Calculated properties

* In2CoNiBi2 (space group R3m), +2.25% uniaxial strain along [0001], other dimensions held: PBEsol density of states within about 0.2 eV of the Fermi level 0.726 states/eV per atom, energy relative to the unstrained cell 3.015 meV/atom, uniaxial stress, positive in tension 1.972 GPa
* WTe2 (tungsten telluride), two-dimensional structure, uniaxially strained in-plane by +1%, normal to a shortest lattice vector: PET-OMat-S (machine-learned potential) energy relative to the unstrained cell 1.156 meV/atom, uniaxial stress, positive in tension 1.019 N/m